At the r²SCAN level, YPd4Al8 [I4/mmm] shows a reflectance (450 nm) of 51 %, a reflectance (550 nm) of 52 %, a reflectance (633 nm) of 57 % and a reflectance (650 nm) of 57 %.
According to r²SCAN, monoclinic Pd8TeSe2 [C2/m, no. 12] has a reflectance (450 nm) of 46 %, a reflectance (550 nm) of 52 %, a reflectance (633 nm) of 55 % and a reflectance (650 nm) of 56 %.
According to r²SCAN, orthorhombic CsPtSn2 [Cmcm, no. 63] has a reflectance (450 nm) of 33 %, a reflectance (550 nm) of 44 %, a reflectance (633 nm) of 49 % and a reflectance (650 nm) of 47 %.
According to r²SCAN, orthorhombic SrCaSn3 [Cmcm, no. 63] has a reflectance (450 nm) of 48 %, a reflectance (550 nm) of 42 %, a reflectance (633 nm) of 46 % and a reflectance (650 nm) of 47 %.
At the r²SCAN level, monoclinic Hf2PdAu6 [C2/m, no. 12] shows a reflectance (450 nm) of 47 %, a reflectance (550 nm) of 49 %, a reflectance (633 nm) of 51 % and a reflectance (650 nm) of 52 %.
According to r²SCAN, UPSe [P4/nmm] has a reflectance (450 nm) of 31 %, a reflectance (550 nm) of 30 %, a reflectance (633 nm) of 38 % and a reflectance (650 nm) of 39 %.
According to r²SCAN, LaPt3Ge [Cmcm] has a reflectance (450 nm) of 49 %, a reflectance (550 nm) of 48 %, a reflectance (633 nm) of 51 % and a reflectance (650 nm) of 53 %.
At the r²SCAN level, Mg3AgIn4 [C2/m] shows a reflectance (450 nm) of 85 %, a reflectance (550 nm) of 85 %, a reflectance (633 nm) of 84 % and a reflectance (650 nm) of 84 %.
According to r²SCAN, monoclinic Dy2Mo3Si4 [P21/c, no. 14] has a reflectance (450 nm) of 47 %, a reflectance (550 nm) of 48 %, a reflectance (633 nm) of 49 % and a reflectance (650 nm) of 49 %.
According to r²SCAN, tetragonal CrFe2Ir [I-4m2, no. 119] has a reflectance (450 nm) of 60 %, a reflectance (550 nm) of 61 %, a reflectance (633 nm) of 61 % and a reflectance (650 nm) of 61 %.
According to r²SCAN, monoclinic La2Ni2Al3 [C2/m, no. 12] has a reflectance (450 nm) of 53 %, a reflectance (550 nm) of 54 %, a reflectance (633 nm) of 53 % and a reflectance (650 nm) of 53 %.
According to r²SCAN, Cu5Au7Sn [Imm2] has a reflectance (450 nm) of 62 %, a reflectance (550 nm) of 65 %, a reflectance (633 nm) of 71 % and a reflectance (650 nm) of 72 %.